formula; symmetry; functional; remark; enthalpy of formation [eV atom⁻¹]
Sc3Au2Al2Zn2; No. 8; r2SCAN+SOC; -; -0.67
BeCdHgSe3; No. 8; r2SCAN meta-GGA; -; -0.60
CaHgAs; No. 12; OFR2; -; -0.72
WPt3Se8; No. 12; r2SCAN+rVV10; -; -0.33
TiSn2Se6; No. 148; r2SCAN+D3(BJ); -; -0.66
Cs2FeF5; No. 123; HSE06 hybrid DFT; -; -2.85
TaMo2Ni; No. 166; DFT (PBEsol); -; 0.28
Mn5NiCo6; No. 65; MACE-MPA-0 (machine-learned potential); -; 0.00
WCo2; C2/m; DFT (PBEsol); -; 0.00
AcAgTeO6; P312; r2SCAN meta-GGA; doubtful: the cells may be in different spin or electronic states, so their differences needn't come from the stated change; -1.63
Hg4MgSe2Te3; R3m; GAM; -; -0.16
MgIrAgIn; P-42m; r2SCAN meta-GGA; -; -0.25
YVIr2Sb2; No. 31; r2SCAN meta-GGA; -; -0.79
LiAgSiSSe2; No. 4; r2SCAN meta-GGA; -; -0.72
C22H32Se4; No. 2; r2SCAN+D3(BJ); -; -0.08
AgNCO; No. 8; DFT-LDA; doubtful: it includes the strain energy of another functional's geometry; 0.31
TaAlCo3Cu; No. 160; RPA@PBEsol; doubtful: it includes the strain energy of another functional's geometry; -0.09
C10H8Br2Cl2Sb2Pt; P-1; r2SCAN+D3(BJ); -; 0.01
Tl2WBr6; No. 225; HSE06 hybrid DFT; -; -0.66
ordered In0.5Ga1.5Se2Te; No. 8; PET-OMAD-S+D3(BJ) (machine-learned potential); -; -0.38
W2V2CN3; No. 65; BLYP; doubtful: it includes the strain energy of another functional's geometry; -0.25
KInS; No. 63; PET-MAD-S 1.6 (machine-learned potential); -; -1.01
TaNbW2Co8; P3m1; LAK; doubtful: it includes the strain energy of another functional's geometry; 0.35
Ga4Al4As6BiSb; No. 6; DFT-LDA; doubtful: it includes the strain energy of another functional's geometry; -0.27